DFT results

When RuCoSrO5 (P21/c, No. 14) (temperature: 300) is calculated with r2SCAN+U (remark: without scattering by spins), the largest principal value of the r2SCAN+U BTE lattice thermal conductivity tensor at 300 K is 6.45 W/m-K, the average lattice thermal conductivity of the isotopically pure crystal at 300 K (BTE, r2SCAN+U) is 4.63 W/m-K, the κL along a at 300 K (BTE, r2SCAN+U) is 6.39 W/m-K, the κ_lat,b (300 K, BTE, r²SCAN+U) is 2.11 W/m-K and the κL along c at 300 K (r2SCAN+U, phonon BTE) is 5.35 W/m-K.
We ran r2SCAN on Al2Sr3As4 (C2/c, No. 15) and found that its phononic thermal conductivity κph parallel to the crystallographic a axis at 300 K from the BTE at the r2SCAN level is 1.85 W/m-K, its lattice thermal conductivity along the b axis at 300 K (BTE, r2SCAN) is 1.94 W/m-K, its κph ∥ c (300 K, BTE, r2SCAN) is 1.54 W/m-K, its phonon MFP at 50% of cumulative κL at 300 K from the Boltzmann transport equation with r2SCAN is 31.8 nm, its isotopically pure average lattice thermal conductivity at 300 K (r2SCAN, BTE) is 1.78 W/m-K and its four-phonon contribution to the total scattering rate of heat-carrying phonons at 300 K (BTE, r2SCAN) is 11.4 %.
We ran r2SCAN on OsHf3 (I-42m, No. 121) and found that its volume is 20.1 Å³/atom.
When chalcopyrite CuAlSe2 (I-42d) is calculated with Boltzmann equation in r2SCAN, the coherence fraction κC/(κP + κC) at 300 K from r2SCAN BTE calculations is 1.96 %, the anisotropy factor κ_lat(max)/κ_lat(min) at T = 300 K from the BTE with the r2SCAN meta-GGA is 1.10, the lattice thermal conductivity along the least conductive direction at 300 K (BTE, r2SCAN) is 5.54 W/m-K, the mean relative phonon linewidth at 300 K (BTE, r2SCAN) is 1.74 %, the average lattice thermal conductivity at 300 K from the Boltzmann transport equation with r2SCAN is 5.73 W/m-K and the mean phonon thermal conductivity κph at 300 K and 20 nm grain size calculated with the r2SCAN functional is 1.34 W/m-K.
When ScY2N3 (P-3m1, No. 164) is calculated with ensemble Monte Carlo (on r2SCAN's valleys corrected by HSE06) (remark: with imaginary phonons left out), the Monte Carlo electron mobility along the field is 850 cm²/(V s) and the electron ⟨v⟩ over the first 50 nm travelled at F = 300 kV/cm is 3.29 10⁷ cm/s.
When the CoFe6Si(312) surface (P4/mmm, No. 123) is calculated with r2SCAN, the E_surf is 2.57 J/m^2.
When the PtTeBr2(111) surface (P-1, No. 2) is calculated with r2SCAN+rVV10, the E_surf is 0.27 J/m^2.
We ran r2SCAN+rVV10 on Ag2SiS3 (P21/c, No. 14) and found that its shear elastic modulus is 15 GPa and its Young's modulus E is 40 GPa.
We ran r2SCAN on Cd2As3I (C2/c) and found that its enthalpy of formation is -0.30 eV per atom.
We ran r2SCAN on the (010) surface of NaNb2O4 (Pbcm) and found that its electron work function is 1.45 eV.
We ran vdW-DF-cx on Cu3Th (Cmcm, No. 63) and found that its calculated density is 10.49 g/cc, its energy above the convex hull of competing phases is 6 meV atom⁻¹ and its density of states at the Fermi energy is 0.62 per eV per atom.
When LaPN2 (C2/c, No. 15) is calculated with HSE06, the calculated Eg (direct) is 2.58 eV, the calculated SOC-corrected band gap is 1.86 eV, the calculated density is 4.71 g/cc and the energy above the convex hull of competing phases is 226 meV atom⁻¹.
We ran anisotropic Eliashberg theory in r2SCAN on ZrSc4N5 (Immm, No. 71) and found that its anisotropic Eliashberg Tc (r2SCAN, with any spin-orbit correction) is 0.4 K.
We ran r2SCAN on foordite Nb2SnO6 and found that its enthalpy of formation is -2.60 eV per atom.
We ran Boltzmann equation in r2SCAN, with Se's mass set to 127.6 on stannite ZnCu2SiSe4 (temperature: 300, mass of: Se, mass: 127.6) and found that its directionally averaged κL at 300 K from the r2SCAN phonon BTE with one element's mass altered is 6.22 W/m-K, its maximum directional κL at 300 K from the r2SCAN phonon Boltzmann transport equation with one element's mass modified is 6.53 W/m-K, its lattice thermal conductivity along the least conductive direction at 300 K (BTE, r2SCAN, one element's atomic mass modified) is 5.60 W/m-K, its κL,max/κL,min at 300 K (r²SCAN, BTE, mass of one element modified) is 1.17, its r2SCAN BTE isotope-pure κph at T = 300 K, averaged over directions, with one element assigned a different mass is 6.40 W/m-K and its mean phonon Γ/ω at 300 K (r2SCAN BTE, atomic mass of one species altered) is 1.30 %.
We ran r2SCAN on orthorhombic In2Ba2O5 and found that its κL along the highest-κ direction at 300 K (r2SCAN, BTE) is 2.94 W/m-K.